Calculated properties

CHCOH adsorbed on Ir(100) by RPBE//rev-vdW-DF2 (remark: the same calculation in rev-vdW-DF2 missed its lab check) => adsorption energy, with more negative values meaning stronger binding -3.50 eV, formation energy (gas-phase references: CH₄, H₂O, H₂) 2.14 eV
reaction Si2Cl6* → 2 SiCl3* on Co/Si-terminated CoSi(100) precovered with 2.6 Me-amd per nm², 1.56 nm² cell, Me-amd: N,N'-dimethylacetamidinate by RPBE//rev-vdW-DF2 (remark: the barrier may be too high, as the path starts above the reactants' lowest state; the barrier may be too low, as DFT didn't follow the whole path) => transition-state energy referenced to the vapor-phase reactant 2.72 eV
bare anatase TiO2(001), etch step *Ti + *OH + HBr(g) → *Ti-Br + H2O(g) (HBr turning OH into H2O; once the site has reacted with 1 HBr), 1.28 nm² cell by rev-vdW-DF2//r²SCAN+rVV10 (remark: not checked against measurements; a barrierless path may exist; a higher saddle may lie on the way; no saddle was found; the surface is metastable, as it has a lower form) => energy barrier from the start of the reaction path 0.97 eV
InGaZnO₄ [P2/m, monoclinic], pair made of a silicon atom occupying a gallium lattice site and an interstitial fluorine atom, with its cations ordered, net spin 1 μB at charge +1 and 0 μB at charge 0, in a metastable form at charge 0 by DD-r²SCAN (remark: the same atoms are lower as another defect) => total mass-weighted distortion ΔQ (+1/0) 7.68 amu^½ Å, max. atomic displacement, +1/0 0.73 Å
GaN, pair made of a lithium atom occupying a gallium lattice site and a scandium atom occupying a gallium lattice site, net spin 3 μB at charge +1 and 2 μB at charge 0 by HISS (remark: the same atoms are lower as another defect; the spin is unsure; such values missed their lab check) => emission FWHM at 0 K for electron capture in charge state +1 0.47 eV
elementary step AlI₃* → AlI₂* + I* on the Al termination of Al₃Ta(110) at 7.2 nm⁻² Br precoverage, 1.4 nm² cell by rev-vdW-DF2 (remark: this method missed its lab check on clean surfaces' barriers; the layer has a lower arrangement that the search missed; the surface itself rearranges; counts from the reactant's rearranged layer; may include a further rebuilding of the surface; it binds differently on the clean surface) => ΔETS relative to the clean surface (gas-phase reference for both) 1.89 eV
reaction Ti(C₆H₆)₂* → Ti(C₆H₆)* + C₆H₆* on Si-terminated C54-TiSi₂(111) precovered with 8.8 Cl per nm², 1.82 nm² cell by harmonic transition-state theory on optB88-vdW//rev-vdW-DF2 (remark: the same calculation in rev-vdW-DF2 missed its lab check on clean surfaces' barriers; the layer has a lower arrangement that the search missed; the barrier may be far too high, as the path may not begin at the reactant's lowest pose; the surface itself rearranges; the layer rearranges into a higher form than its reference, and a lower one may exist; may include a further rebuilding of the surface; any barrier to entering the layer is left out; DFT didn't follow the whole path; may be too fast, as any rise to the separated fragments isn't counted) => log10 of the reactive sticking probability at 300 °C, assuming no blocking by the layer 0.0
gas-phase ligand-exchange intermediate (reactants CoCl₂ + SiH₂Cl₂, products CoHCl + SiHCl₃), quartet, with both the old and the new bonds, off the path by ωB97X-D3(BJ) => molar entropy at 298 K and 1 bar referenced to the isolated reactants -142.1 J/(mol K), internuclear distance R(Co–Si) of the additional bond between the two reactant fragments 2.53 Å, MBO(Co–Si) for the additional bond between reactants 1 and 2 0.29, internuclear distance R(Co–Cl) of the additional bond between the two reactant fragments 2.40 Å, MBO(Co–Cl) for the additional bond between reactants 1 and 2 0.47, overall charge on the first reactant's atoms by Hirshfeld (stockholder) partitioning 0.01 e
bare monoclinic WO3(001), etch step HF(g) → F (on 1 W) + H (on 1 O) (HF splitting its H-F bond, starting over W and O), 1.08 nm² cell by r²SCAN+rVV10 (remark: the product is barely a minimum) => ZPE correction to the reaction energy (separated reactants → product) 0.08 eV
amorphous 2:1:3 indium-gallium-zinc oxide, H atom (of a hydroxyl; nearest O at 0.976 and 1.81 Å; its O has Zn at 1.93 Å (which has 4 O), Zn at 2.08 Å (5 O), Zn at 2.14 Å (5 O)) at interstitial H (charge -1; as a hydroxyl; nearest metals Zn at 2.3 Å, Zn at 2.4 Å, Zn at 2.5 Å, Zn at 2.6 Å and In at 2.8 Å) by HSE06 on r²SCAN geometries (remark: such values missed their lab check, which had only other elements; a learned potential made the glass; metals trap two of the electrons, and in HSE06 such forms are almost never as stable as charge +1; includes a lasting rearrangement of the glass) => NQCC C_Q for ²H 0.258 MHz, EFG asymmetry parameter η 0.06
α-AlF3 [R-3c], Er on Al's site, with chemical potentials relative to the elements of 0 eV for Er and 0 eV for Al by r²SCAN with HSE06 band edges (remark: not converged with the cell's size; the guest's 4f shell is frozen; not checked against measurements) => E_form at the VBM (q = 0) -0.72 eV, formation energy for EF in the middle of the band gap -0.72 eV
bilayer of GaSe-type Ga2SSe (Se-Ga-Ga-S from the bottom) on HfS2 in AbC BccB stacking, sites lettered from the bottom, anions in capitals, strained to a common lattice by rev-vdW-DF2 (remark: not checked against measurements) => E_VBM − E_vac (top side) -6.297 eV, conduction band edge with respect to the vacuum level above the slab -5.518 eV
β-Si₃N₄(0001) with 6.0 × 10¹⁴ OH/cm² and 6.0 × 10¹⁴ NH/cm², etch step (*N)2Si(OH)2 + H2O(g) + H2O(g) → (*N)Si(OH)3 + *NH + H2O(g) (H2O breaking the Si-N back bond, with a second H2O as the proton's relay; once the site has reacted with 1 H2O; the site also has a dative bond to *NH2), 1.50 nm² cell by r²SCAN+rVV10 (remark: the saddle covers only part of the step; the surface is metastable, as it has a lower form) => lower bound on the wavenumber of the unstable (imaginary) mode at the TS 902 1/cm
freestanding (101)-oriented tetragonal Hf₀.₅Zr₀.₅O₂ (P42/nmc) thin film with a thickness of 6 cation layers, indexed on a 3.6 × 3.6 × 5.2 Å cell, Hf and Zr in alternate planes, with 2 H2O taken up on each face, doped with 2 N for O and 1 O vacancy per 45 Å² cell, dopants in the second cation layer at the face with the higher vacuum level before doping by PBEsol on r²SCAN+rVV10 geometries (remark: not checked against measurements; includes a lasting rearrangement of the host; sensitive to the arrangement of H) => doping-induced change in the vacuum-level step (face with the higher undoped vacuum level minus face with the lower) -0.99 eV
RhCl₃* → RhCl₂* + Cl* on Rh(111) already carrying 7.0 × 10¹⁴ CH₃/cm², 1.01 nm² cell by harmonic transition-state theory on RPBE//rev-vdW-DF2 (remark: the saddle has no imaginary mode on a rigid slab; may be too fast, as any rise to the separated fragments isn't counted) => base-10 logarithm of the forward reaction rate constant in s⁻¹ at 200 °C 6.4, base-10 logarithm of the forward reaction rate constant in s⁻¹ at 300 °C 7.4, base-10 logarithm of the forward reaction rate constant in s⁻¹ at 400 °C 8.1, log10 of the reactive sticking probability at 300 °C, assuming no blocking by the layer -0.3
A-type La₂O₃, pair made of a fluorine atom occupying an oxygen lattice site and a nitrogen atom occupying an oxygen lattice site, charge -1, spin 1/2, on the O site with 6 La at a mean 2.73 Å and the O site with 4 La at a mean 2.39 Å, about Cs symmetry, nucleus: N with 4 La at 2.30 to 2.40 Å, part of the defect, 4.63 Å from the atom with the most spin by r²SCAN on HSE06 geometries (remark: this charge is never the stable one; the defect's images may have set the spin's place; in a test radical the isotropic part was over 25% off the all-electron value) => isotropic hyperfine parameter A_iso of ¹⁴N 1.63 MHz, nitrogen-14 anisotropic hyperfine parameter (A∥ − a)/2 1.71 MHz
amorphous indium gallium oxide with an atomic In:Ga ratio of 1:5, O atom (bonded to 3 Ga; 2.76 Å from the defect) at an O vacancy (charge 0; the missing O was bonded to 4 Ga; nearest metals Ga at 1.5 Å, Ga at 2.0 Å, Ga at 2.3 Å, Ga at 2.4 Å and Ga at 3.3 Å) by DFT (r2SCAN) (remark: not checked against measurements; a learned potential made the glass; with the core hole its sign may differ) => ΔEB(O 1s, initial state) with respect to the pristine-film O average -0.64 eV, ΔEB(O 1s, initial state) with respect to the same site in the defect-free cell -0.16 eV
amorphous In-Zn oxide (In:Zn = 2:1), O atom (bonded to 2 In and 2 Zn; 3.34 Å from the defect) at interstitial H (charge -1; as H on metal; nearest metals In at 2.0 Å, In at 2.1 Å, In at 2.8 Å, In at 3.0 Å and Zn at 3.0 Å) by DFT (r2SCAN) (remark: such values missed their lab check; a learned potential made the glass; usually not the lowest form at this charge; includes a lasting rearrangement of the glass) => ¹⁷O quadrupole coupling C_Q (eQV_zz/h) 1.76 MHz, EFG asymmetry parameter η 0.83
amorphous In-Ga oxide (In:Ga = 1:2), O atom (bonded to 1 In and 2 Ga; 2.53 Å from the defect) at an O vacancy holding one H (charge -1; as H on metal; the missing O was bonded to 1 In and 2 Ga; nearest metals Ga at 1.7 Å, Ga at 1.9 Å, In at 2.2 Å, In at 3.2 Å and Ga at 3.5 Å) by DFT (r2SCAN) (remark: not checked against measurements; a learned potential made the glass; the structure isn't a minimum in HSE06; metals trap two of the electrons, and in HSE06 such forms are almost never as stable as charge +1; without the cell's charged background, about 0.2 eV higher per unit of positive charge; with the core hole its sign may differ) => ΔEB(O 1s, initial state) with respect to the pristine-film O average -0.08 eV, ΔEB(O 1s, initial state) with respect to the same site in the defect-free cell 0.12 eV
MgAl₂O₄ in non-crystalline form, one Kr atom, at one cell's bottleneck, centred 0.8 Å from the nearest atom of the undisturbed glass, closest contact Kr to Al 2.43 Å, at the transition state by r²SCAN+rVV10 (remark: a learned potential made the glass; bonds of the glass change; a lower path may be missing) => atoms-in-molecules (AIM) charge on krypton -0.05 e, greatest distance moved by any atom of the glass 1.96 Å, E_strain (glass) 4.06 eV
gaseous LaCl2(NEt2)⁺, doublet, cation of: dichloro(diethylamido)lanthanum by ωB97X-D3(BJ) => Hirshfeld partial charge on lanthanum 0.96 e, Hirshfeld (stockholder) charge of each Cl atom -0.26 e, total Hirshfeld charge of the N(C2H5)2 fragment 0.56 e, spin population (Hirshfeld) of the lanthanum atom 0.03, Hirshfeld atomic spin population of each Cl 0.01, net Hirshfeld spin of the N(C2H5)2 fragment 0.96
bare (0001) surface of θ-TaN ending in an Ta layer, ordered monolayer of the phosphonic acid C6H7O3P (R-PO(OH)2 → RPO3H* + ½ H2, R = phenyl) by rev-vdW-DF2 (remark: this kind of calculation missed its lab check; at one density or more, a packing with broken molecules is lower, so the layer may not last; at one density or more, not every molecule is bonded to the surface; at one density or more, a ring has leant over, and binds through its carbons; at one density or more, a proton has passed between the heads, so the equation gives their average form; at one density or more, a packing that reacted further is lower, so the layer may not last) => molecular areal density of lowest energy per molecule (candidates 3.36, 3.84 and 4.48) 3.84 molecules/nm²
gas-phase dissociation BCpMe2 → BCpMe + CH3 by B2GP-PLYP-D3(BJ)//ωB97X-D3(BJ) (remark: not checked against measurements) => bond dissociation energy at 0 K 4.09 eV
Ru(0001) with a quarter monolayer of atomic oxygen adsorbed at hcp hollows in a (2×2) arrangement, surface Ru atom (bonded to 9 Ru, and to Zn of the adsorbate; 1.2 Å below the adsorbate-free surface's top heavy atom) beside reacted ZnEt2 (split into C2H5Zn (on Ru) and C2H5 (on Ru)), coverage 0.57 per nm² by r²SCAN on r²SCAN+rVV10 geometries (remark: other products may be lower) => Ru Bader charge (ground state) -0.07 e, Bader charge on core-ionised Ru, counting the hole's positive charge -0.35 e